First-principles data

compound; space group; case; lab value; method; remark; result
orthorhombic Ti6V6CrCu2; Fmmm; -; -; r²SCAN; -; mean Cr–neighbor distance (8 nearest neighbors) 2.623 angstrom
tetragonal Mg2SnSiN4; I-4; (001) biaxial strain, ε_∥ = -1.5%; -; PBEsol; -; "cell parameter a 4.642 angstrom; cell parameter along the c axis 8.974 angstrom"
CuSO4; -; substitutional Cl on the O site (1-fold site) in a sheet, 1/16 substitution; -; HSE06; "not the ground state; doubtful: it includes the strain energy of another functional's geometry"; substitution energy E_sub 1.7 eV
orthorhombic LaYO3; -; substitutional Pb on the Y site, 1/8 substitution; -; r2SCAN+rVV10; -; "net spin magnetization integrated over the cell 1 μ_B; maximum site-projected spin moment 0.209 μ_B"
Ti6Al2C; -; slab cut parallel to the (111) plane, ~14 Å thick, indexed on the ordered crystal's axes, outermost Al replaced by Cd; -; PBEsol; -; magnetization M 0.2 μB per atom
tetragonal RuIrCu2Al8; P422; substitutional Zn on the Cu site (next to 8 Al and 2 Ru), 1/8 substitution; -; AM05; doubtful: it includes the strain energy of another functional's geometry; substitution energy E_sub 0.4 eV
trigonal BaLaPd2Sb2; P-3m1; (11-20)-oriented surface, 4.6 Å slab; -; PBEsol; -; density of electronic states g(E) within roughly 0.2 eV on either side of the Fermi level 1.171 states/eV per atom
orthorhombic Fe4PdNi5; Pmmm; -; -; HSE06; doubtful: it relaxed to a cell whose proportions differ from the given one's by over 8%; mean atomic volume 12 Å³/atom
PbB2Se4; I422; Bi substituting for Se, 1 in 16; -; r2SCAN+rVV10; -; "net spin magnetization integrated over the cell 1 μ_B; maximum site-projected spin moment 0.168 μ_B"
monoclinic Sc2FeZnC; C2/m; -; -; PBEsol+DMFT; -; calculated energy band gap 0.0 eV
rhombohedral IrNi; R-3m; (10-10)-oriented surface, 3.8 Å slab; -; r2SCAN+rVV10; -; "density of electronic states g(E) within roughly 0.2 eV on either side of the Fermi level 1.065 states/eV per atom; spin polarization ratio near the Fermi energy -34.59 %; maximum site-projected spin moment 1.103 μ_B"
tetragonal Li2CuAsS4; I-42m; substitutional Cl on the S site, 1/20 substitution; -; r²SCAN; -; substitution energy E_sub -0.6 eV
tetragonal Sc5Ru4Rh; P4/mmm; (1 0 1)-oriented surface, 9.3 Å slab; -; optB86b-vdW; -; density of electronic states g(E) within roughly 0.2 eV on either side of the Fermi level 0.948 states/eV per atom
tetragonal Y8AuGe5; I-4; neutral Au-on-Ge antisite (site 1 of 2), 28-atom supercell; -; PBEsol; -; density of electronic states g(E) within roughly 0.4 eV on either side of the Fermi level 0.712 states/eV per atom
La2NiGaSi2; Imm2; (100) surface, 8.3 Å film; -; HSE06; -; WF 3.2 eV
monoclinic Sr2ZnAsBi; P2_1/m; neutral Ar interstitial, vs. pure elements, 30 atoms/cell; -; mBEEF; doubtful: it includes the strain energy of another functional's geometry; formation energy E_f 2.0 eV
monoclinic Mn3ReO6; P2_1/c; -; -; PET-OMat-S (machine-learned potential); not the ground state; mean atomic volume 11 Å³/atom
Sr2SiO4; P21/m; (110) surface, 7.7 Å film; -; PBEsol; -; calculated smallest direct gap 2.707 eV
PtSi; I4/mcm; (100) surface, 8.2 Å film; PtSi (Pnma): work function = 4.97 eV; r2SCAN+SOC; -; WF 4.6 eV
orthorhombic KCd2F5; Immm; -; -; SevenNet-0 (machine-learned potential); -; "G_VRH 16.31 GPa; polycrystalline Young's modulus (Hill) 44.37 GPa; Poisson's ratio (Hill) 0.360; polycrystalline longitudinal sound velocity 3.945 km s⁻¹; aggregate shear-wave velocity V_S 1.846 km s⁻¹; θ_D from elastic constants 247.8 K"
monoclinic Co2Pt2Ni3; C2/m; (1 0 0)-oriented surface, 4.0 Å slab; -; PBEsol; -; magnetization M 1.0 μB per atom
trigonal YZn2O6; P-31m; -; -; WC; -; density of electronic states g(E) within roughly 0.4 eV on either side of the Fermi level 1.192 states/eV per atom
tetragonal NbCrN; P4/nmm; (1 1 0)-oriented surface, 10.6 Å slab; -; HSE06; doubtful: it includes the strain energy of another functional's geometry; surface energy σ 2.3 J/m^2
hexagonal Zr6AlAs2; P-62m; (10-10)-oriented surface, 12.7 Å slab; -; HISS; -; WF 3.3 eV